Simulation summary

Within r²SCAN, trigonal ScHf2N3 [P-3m1] is found to have a width of the transparency window above the lowest plasmon of 0.18 eV, a width of the hyperbolic energy window of 0.00 eV, a C*_ab of 39, a lightness L* of 95, an a* of -12 and a b* component in CIE L*a*b* color space of 37.
Within r²SCAN, orthorhombic Zr4Ga2S [Pbam] is found to have a net magnetization of 0.00 μ_B/atom.
ZnIn2Te4 [I-4] was studied in r²SCAN+rVV10, where its lowest Γ-point optical vibrational wavenumber equals 51 cm^-1, its top of the phonon spectrum at Γ with the LO–TO correction applied equals 194 cm^-1 and its maximum eigenvalue of the total (electronic + ionic) static dielectric tensor equals 11.9.
Within HSE, Eu2AsCl [R-3m] is found to have a calculated E_g of 0.66 eV.